First-principles data

Formula & System & Functional & Remark & Potential energy U, with U = 0 for the slab at rest and the projectile infinitely far away [eV] \\
\hline
amorphous SiO2 with 4.1 Si-CH3 per nm² & one impact of a neutral 15 eV Ar atom, incident along the normal, aimed at a point 0.1 Å from the middle of the widest gap between the top atoms, on a line that passes 1.83 Å from O 1.7 Å below the top and 1.53 Å from O 2.5 Å below the top, slab at 0 K, at the moment of the greatest force on the projectile & r2SCAN+rVV10 on r2SCAN geometries & not checked against measurements; one trajectory, not a mean; a learned potential made the glass & 7.01 \\
pristine Cu(111) & one impact of a neutral 50 eV Ar atom, incident along the normal, on a line that passes 1.39 Å from Cu at the top and 1.43 Å from Cu at the top, slab at 0 K, at the moment of the greatest force on the projectile & r2SCAN+rVV10 on r2SCAN geometries & not checked against measurements; one trajectory, not a mean & 21.48 \\
NH$_2$/NH-bearing β-Si$_3$N$_4$(0001) (6.0 and 6.0 per nm² respectively) after 4.0 exchanges per nm² of NH$_2$ for F & one impact of a neutral 50 eV Ar atom, incident along the normal, aimed at a point 0.1 Å from the highest Si atom, on a line that passes 0.54 Å from H 0.8 Å above the top and 0.95 Å from N at the top, slab at 0 K, at the moment of the greatest force on the projectile & PBEsol on r2SCAN geometries & not checked against measurements; one trajectory, not a mean & 21.54 \\